First-principles data

Compound; System; Functional; Remark; Result
a-In-Ga-O (cation ratio In:Ga = 1:5); "Ga atom (bonded to 5 O; 3.97 Å from the defect) at an O vacancy with one H 3.2 Å away (charge -1; as H on metal; the missing O was bonded to 3 Ga; the metals nearest to the vacant site are Ga at 1.6 Å, In at 1.8 Å, Ga at 2.1 Å, Ga at 3.1 Å and Ga at 3.4 Å)"; LAK on r2SCAN geometries; "such values missed their lab check; a learned potential made the glass; metals trap two of the electrons, and in HSE06 such forms are almost never as stable as charge +1"; gallium-71 quadrupolar coupling C_Q 18.2 MHz
a-In-Ga-O (cation ratio In:Ga = 1:2); "Ga atom (bonded to 5 O; 2.82 Å from the defect) at interstitial H (charge -1; as H on metal; nearest metals Ga at 1.5 Å, In at 2.7 Å, Ga at 2.8 Å, Ga at 3.5 Å and Ga at 3.6 Å)"; LAK on r2SCAN geometries; "such values missed their lab check; a learned potential made the glass; usually not the lowest form at this charge; includes a lasting rearrangement of the glass"; gallium-71 quadrupolar coupling C_Q 16.4 MHz
a-Ga-Zn-O (cation ratio Ga:Zn = 2:1); Ga atom (bonded to 4 O at 1.80 to 1.89 Å), defect-free, melt-quenched sample 4; DFT (r2SCAN); "such values missed their lab check; a learned potential made the glass; the sign means little, as η is near 1"; "gallium-71 quadrupolar coupling C_Q -13.3 MHz; asymmetry parameter η of the electric field gradient tensor 0.93"
amorphous Ga-Zn oxide (Ga:Zn = 1:1); Ga atom (bonded to 4 O at 1.80 to 1.90 Å) (the higher in coupling of 2 such), defect-free, quenched sample 4; HSE06 on r2SCAN geometries; "such values missed their lab check; a learned potential made the glass; the sign means little, as η is near 1"; gallium-71 quadrupolar coupling C_Q 14.0 MHz